Computed values

We ran r2SCAN on r2SCAN+rVV10 geometries on an Al atom (bonded to 2 C and Cl, and to 3 W of the surface) of intact adsorbed AlMe2Cl on clean W(110) surface (adsorption density 0.88 nm⁻²) (remark: at best metastable, as a reacted form is lower) and found that its Bader charge of Al (ground state) is 2.09 e, its Bader charge of Al (with the core hole, counting its charge) is 1.38 e and its adsorbate's gain of Bader electrons with the core hole (which overstates the charge transfer) is 1.37.